{"formula": "gaseous CoCp(CO)(py)", "case": "name: carbonyl(cyclopentadienyl)(pyridine)cobalt", "xc": "ωB97M-V//ωB97X-D3(BJ)", "remark": "not checked against measurements; spin-contaminated", "first VDE of the corresponding monoanion [eV]": 0.80}